DFT results

bixbyite In2O3, F interstitial (F_i), charge 0, spin 1/2, about C1 symmetry, nucleus: In with 5 O at 2.11 to 2.21 Å and 1 F at 2.12 Å, 3.16 Å from the atom with the most spin
functional: DD-PBE0 on HSE06 geometries
indium-115 quadrupole coupling constant eQV_zz/h: 227 MHz
N↑ − N↓ in the atom's Voronoi cell: -0.002 electrons

InGaZnO4 (P2/m), Zn–Al defect pair (Zn_Ga–Al_Ga), Ga and Zn ordered in rows, charge 0, spin 1/2, about Cs symmetry, nucleus: In with 6 O at 2.15 to 2.27 Å, 3.12 Å from the atom with the most spin
functional: r²SCAN on HSE06 geometries
indium-115 quadrupole coupling constant eQV_zz/h: 189 MHz
N↑ − N↓ in the atom's Voronoi cell: -0.002 electrons

monoclinic HfO2, vacancy–In defect pair (V_O–In_Hf), charge -2, spin 1/2, on the O site with 3 Hf at a mean 2.08 Å, about C1 symmetry, nucleus: In with 3 O at 2.17 to 2.36 Å, part of the defect, 3.06 Å from the atom with the most spin
functional: HSE06
remark: the sign means little, as η is near 1
indium-115 quadrupole coupling constant eQV_zz/h: 231 MHz
electric field gradient asymmetry parameter: 0.99